A surface Hf atom (bonded to 6 O, and to N of the adsorbate; 1.8 Å below the adsorbate-free surface's top heavy atom; one of 2 alike) beside the adsorbed product of the step O-Hf(NMe2)3* + H2O → O-Hf(NMe2)2(OH)* + HNMe2 (earlier: Hf(NMe2)4 binds at O-H and loses NMe2 as HNMe2) on hydroxylated m-HfO2(-111) with terminal and bridging OH coverages of 2.3 and 2.3 nm⁻² (coverage 0.76 per nm²) was studied in HSE06 ΔSCF on r²SCAN+rVV10 geometries (remark: its lab check passed, but had no case like this; its calibration, in a metal, may not carry over; the product may have lower forms; less sure for a transition metal in a compound), where its Hf 4f7/2 core-level binding energy (CLBE, from the surface's pre-adsorption vacuum level, aligned to one measured peak) equals 21.34 eV.